Simulation summary

According to DFT-HSE06, lanthanum molybdenum oxide (La2MoO6) (space group No. 121) has an electronic dielectric constant of 3.65, an optical refractive index of 1.91, a birefringence Δn of 0.003, a normal-incidence reflectivity from ε∞ of 0.098 and an optical polarizability of 16.7 Å³ per formula unit.

At the r²SCAN and r²SCAN+rVV10 level, barium strontium antimonide (BaSr2Sb2) (space group No. 164) shows an electronic dielectric constant of 6.95, an ε_ion of 6.28, an optical refractive index of 2.64, a birefringence Δn of 0.070, a normal-incidence reflectivity from ε∞ of 0.202 and an optical polarizability of 33.4 Å³ per formula unit.

At the DFT-HSE06 level, IrPTe (space group No. 198) shows an electronic dielectric constant of 14.8, an optical refractive index of 3.85, a birefringence Δn of 0.000, a normal-incidence reflectivity from ε∞ of 0.345 and an optical polarizability of 10.9 Å³ per formula unit.

At the DFT-r2SCAN level, lanthanum molybdenum oxide (La6MoO12) (space group No. 148) shows an electronic dielectric constant of 4.58, an ε_ion of 27.1, an optical refractive index of 2.14, a birefringence Δn of 0.072, a normal-incidence reflectivity from ε∞ of 0.132 and an optical polarizability of 39.5 Å³ per formula unit.

At the r²SCAN+U and HSE06 level, barium manganese fluoride (BaMnF6) (space group No. 166) (remark: has imaginary modes) shows an electronic dielectric constant of 2.56, an optical refractive index of 1.60, a birefringence Δn of 0.049, a normal-incidence reflectivity from ε∞ of 0.053, an optical polarizability of 9.00 Å³ per formula unit and a frequency of the highest polar LO mode of 697 cm-1.

According to DFT-r2SCAN, Cs2Zr(IO3)6 (space group No. 148) has an electronic dielectric constant of 3.65, an ε_ion of 8.72, an optical refractive index of 1.91, a birefringence Δn of 0.019, a normal-incidence reflectivity from ε∞ of 0.098 and an optical polarizability of 53.8 Å³ per formula unit.

According to DFT-r2SCAN, calcium tellurate (space group No. 60) has an electronic dielectric constant of 3.26, an ε_ion of 5.83, an optical refractive index of 1.81, a birefringence Δn of 0.144, a normal-incidence reflectivity from ε∞ of 0.082 and an optical polarizability of 8.52 Å³ per formula unit.

According to DFT-HSE06, Ta3SBr7 (space group No. 8) has an electronic dielectric constant of 5.57, an optical refractive index of 2.36, a birefringence Δn of 0.456, a normal-incidence reflectivity from ε∞ of 0.164 and an optical polarizability of 39.6 Å³ per formula unit.

At the DFT-HSE06 level, indium diiodide (space group No. 52) shows an electronic dielectric constant of 4.79, an optical refractive index of 2.19, a birefringence Δn of 0.091, a normal-incidence reflectivity from ε∞ of 0.139 and an optical polarizability of 16.9 Å³ per formula unit.

At the r²SCAN+U+rVV10 and HSE06 level, Mn(H2PO4)2·4H2O (space group No. 2) shows an electronic dielectric constant of 2.32, an ε_ion of 3.12, an optical refractive index of 1.52, a birefringence Δn of 0.038, a normal-incidence reflectivity from ε∞ of 0.043 and an optical polarizability of 17.3 Å³ per formula unit.

At the DFT-HSE06 level, cavoite (CaV3O7) shows an electronic dielectric constant of 3.52, an optical refractive index of 1.88, a birefringence Δn of 0.048, a normal-incidence reflectivity from ε∞ of 0.093 and an optical polarizability of 15.6 Å³ per formula unit.

According to DFT-HSE06, AgInSiSe4 (space group No. 82) has an electronic dielectric constant of 6.72, an optical refractive index of 2.59, a birefringence Δn of 0.014, a normal-incidence reflectivity from ε∞ of 0.196 and an optical polarizability of 27.8 Å³ per formula unit.